We ran r2SCAN+rVV10 on polar orthorhombic (Pca21) ZrO2 with La on 3.12% of the cation sites and V on 3.12% of the cation sites (stress-free, one quasi-random Zr30LaVO64 cell, single domain, axis 1 the long one and 3 along the polarization as counted from fluorite) (remark: not checked against measurements) and found that its piezoelectric constant e33 is -1.96 C m⁻², its piezoelectric constant e31 is -2.37 C m⁻², its piezoelectric constant e32 is -2.06 C m⁻², its piezoelectric constant e15 is -0.40 C m⁻² and its piezoelectric constant e24 is 0.78 C m⁻².
We ran hybrid DFT (HSE06) on wurtzite Zn0.67Mg0.33O with In on 4.17% of the cation sites and compensating vacancies on 2.08% of the cation sites (stress-free, one quasi-random Zn29Mg16In2O48 cell, single domain) (remark: not checked against measurements; functionals disagree widely) and found that its piezoelectric constant e33 is 2.34 C m⁻².
When polar orthorhombic (Pca21) HfO2 with La on 6.25% of the cation sites and W on 3.12% of the cation sites (stress-free, one quasi-random Hf29La2WO64 cell, single domain, axis 1 the long one and 3 along the polarization as counted from fluorite) is calculated with r2SCAN+rVV10 (remark: not checked against measurements), the piezoelectric constant e33 is -1.61 C m⁻², the piezoelectric constant e31 is -2.00 C m⁻², the piezoelectric constant e32 is -1.53 C m⁻², the piezoelectric constant e15 is -0.27 C m⁻² and the piezoelectric constant e24 is 0.63 C m⁻².
We ran r2SCAN+rVV10 on HfO2:(Al,H) in the polar Pca2₁ phase, 3.12% cation-site Al and 1.56% anion-site H (stress-free, one Hf31AlO63H SQS, monodomain, 1 = long axis, 3 = polarization direction with fluorite as the nonpolar reference) (remark: not checked against measurements) and found that its piezoelectric constant e33 is -1.54 C m⁻², its piezoelectric constant e31 is -1.69 C m⁻², its piezoelectric constant e32 is -1.50 C m⁻², its piezoelectric constant e15 is -0.28 C m⁻² and its piezoelectric constant e24 is 0.63 C m⁻².
When yttrium-doped wurtzite ZnO (12.5% of the cation sites) with 6.25% compensating cation vacancies (zero stress, one Zn39Y6O48 special quasirandom structure (SQS), single-domain) is calculated with r2SCAN+rVV10 (remark: not checked against measurements), the piezoelectric constant e33 is 1.53 C m⁻², the piezoelectric constant e31 is -0.36 C m⁻², the piezoelectric constant e15 is -0.44 C m⁻² and the e31,f piezoelectric coefficient of a substrate-clamped film is -1.10 C m⁻².
We ran DFT (LDA) on cation-codoped polar orthorhombic ZrO2 containing Sc (12.5% of cation sites) and W (6.25% of cation sites) (stress-free, one Zr26Sc4W2O64 SQS, monodomain, 1 = long axis, 3 = polarization direction with fluorite as the nonpolar reference) (remark: not checked against measurements) and found that its piezoelectric constant e33 is -1.92 C m⁻², its piezoelectric constant e31 is -1.74 C m⁻², its piezoelectric constant e32 is -1.90 C m⁻², its piezoelectric constant e15 is -0.29 C m⁻² and its piezoelectric constant e24 is 0.73 C m⁻².
When Hf0.5Zr0.5O2:Tm (Pca2₁, 12.5% cation-site substitution, 3.12% of O sites vacant for charge balance) (stress-free, one Hf14Zr14Tm4O62 SQS, monodomain, 1 = long axis, 3 = polarization direction with fluorite as the nonpolar reference) is calculated with DFT (LDA) (remark: not checked against measurements; functionals disagree widely), the piezoelectric constant e33 is -0.74 C m⁻².
We ran DFT (LDA) on wurtzite ZnS doped with 50% Cd on the cation sites (zero stress, one Zn24Cd24S48 special quasirandom structure (SQS), single-domain) (remark: not checked against measurements) and found that its piezoelectric constant e33 is 0.34 C m⁻², its piezoelectric constant e31 is -0.22 C m⁻², its piezoelectric constant e15 is -0.16 C m⁻² and its e31,f piezoelectric coefficient of a substrate-clamped film is -0.36 C m⁻².